compound	system	method	remark	27Al isotropic hyperfine interaction at the main spin-bearing atom, charge state +1 [MHz]
an O vacancy near the interface of Al2O3 on In-terminated InAs(001)	4.5 Å into the amorphous Al2O3 from interface 2, the lower cation-terminated (001) face of InAs against Al2O3, at a site bonded to 3 Al	HSE06	one site in one model; this method missed its lab check	294.0
O vacancy in the near-interface region of amorphous Al2O3 on (001)-oriented bixbyite In2O3	a-Al2O3 side, 5.1 Å from interface 2, site with 3 Al nearest neighbors	HSE06	one site in one model; this method missed its lab check	628.8